Computed values

- LiNbO3-type ZnSnO3 [R3c], at 300 K: DFT-r2SCAN phonon frequency below which 50% of the heat is carried 64 cm-1, phonon frequency below which 90% of the heat is carried 189 cm-1
- NdSeF [#129], evaluated at temperature T = 600 K: DFT-r2SCAN phonon frequency below which 50% of the heat is carried 68 cm-1, phonon frequency below which 90% of the heat is carried 163 cm-1
- Y2ZnSe4 [Fd-3m], at 300 K: r²SCAN+rVV10 phonon frequency below which 50% of the heat is carried 33 cm-1, phonon frequency below which 90% of the heat is carried 92 cm-1
- SrLu₂O₄ [#63], evaluated at temperature T = 600 K: DFT-r2SCAN phonon frequency below which 50% of the heat is carried 71 cm-1, phonon frequency below which 90% of the heat is carried 173 cm-1
- YbBi₂O₄Cl [#123], evaluated at temperature T = 600 K: DFT-r2SCAN phonon frequency below which 50% of the heat is carried 63 cm-1, phonon frequency below which 90% of the heat is carried 334 cm-1
- CaPdF₆ [#163], evaluated at temperature T = 300 K: DFT-r2SCAN phonon frequency below which 50% of the heat is carried 42 cm-1, phonon frequency below which 90% of the heat is carried 236 cm-1
- MgZn3Se4 [P-43m], at 600 K: DFT-r2SCAN phonon frequency below which 50% of the heat is carried 45 cm-1, phonon frequency below which 90% of the heat is carried 95 cm-1
- Y3SbO7 [P-1], at 600 K: DFT-r2SCAN phonon frequency below which 50% of the heat is carried 57 cm-1, phonon frequency below which 90% of the heat is carried 269 cm-1
- Sr₂Al₂SiO₇ [#4], evaluated at temperature T = 600 K: DFT-r2SCAN phonon frequency below which 50% of the heat is carried 57 cm-1, phonon frequency below which 90% of the heat is carried 348 cm-1
- KPr(SO₄)₂ [#2], evaluated at temperature T = 300 K: DFT-r2SCAN phonon frequency below which 50% of the heat is carried 46 cm-1, phonon frequency below which 90% of the heat is carried 172 cm-1
- HoAsS [Pnma], at 600 K: DFT-r2SCAN phonon frequency below which 50% of the heat is carried 84 cm-1, phonon frequency below which 90% of the heat is carried 159 cm-1
- CaGd₂O₄ [#227], evaluated at temperature T = 600 K: DFT-r2SCAN phonon frequency below which 50% of the heat is carried 43 cm-1, phonon frequency below which 90% of the heat is carried 102 cm-1
- In₄GeS₃ [#139], evaluated at temperature T = 300 K: DFT-r2SCAN phonon frequency below which 50% of the heat is carried 46 cm-1, phonon frequency below which 90% of the heat is carried 129 cm-1
- orthorhombic Ga₂Se₃ [#44], evaluated at temperature T = 600 K: r²SCAN+rVV10 phonon frequency below which 50% of the heat is carried 46 cm-1, phonon frequency below which 90% of the heat is carried 95 cm-1
- GeSiTe₃ [#162], evaluated at temperature T = 300 K: r²SCAN+rVV10 phonon frequency below which 50% of the heat is carried 34 cm-1, phonon frequency below which 90% of the heat is carried 73 cm-1
- GeIrSe [#4], evaluated at temperature T = 600 K: DFT-r2SCAN phonon frequency below which 50% of the heat is carried 65 cm-1, phonon frequency below which 90% of the heat is carried 120 cm-1
- Hf3Ge [P42/n], at 300 K: DFT-r2SCAN phonon frequency below which 50% of the heat is carried 37 cm-1, phonon frequency below which 90% of the heat is carried 92 cm-1
- TaIrSi [#216], evaluated at temperature T = 600 K: DFT-r2SCAN phonon frequency below which 50% of the heat is carried 72 cm-1, phonon frequency below which 90% of the heat is carried 141 cm-1
- LaAsO₄ [#88], evaluated at temperature T = 300 K: DFT-r2SCAN phonon frequency below which 50% of the heat is carried 69 cm-1, phonon frequency below which 90% of the heat is carried 186 cm-1
- BaAlSi₄O₃N₅ [#36], evaluated at temperature T = 600 K: DFT-r2SCAN phonon frequency below which 50% of the heat is carried 308 cm-1, phonon frequency below which 90% of the heat is carried 645 cm-1
- VW3Se8 [P-6m2], at 300 K: r²SCAN+rVV10 phonon frequency below which 50% of the heat is carried 69 cm-1, phonon frequency below which 90% of the heat is carried 109 cm-1
- Sr4OBr6 [P63mc], at 600 K: r²SCAN+rVV10 phonon frequency below which 50% of the heat is carried 28 cm-1, phonon frequency below which 90% of the heat is carried 103 cm-1
- LaSnF7 [P21/c], at 300 K: DFT-r2SCAN phonon frequency below which 50% of the heat is carried 35 cm-1, phonon frequency below which 90% of the heat is carried 148 cm-1
- HoBi₂O₄Cl [#123], evaluated at temperature T = 600 K: DFT-r2SCAN phonon frequency below which 50% of the heat is carried 61 cm-1, phonon frequency below which 90% of the heat is carried 334 cm-1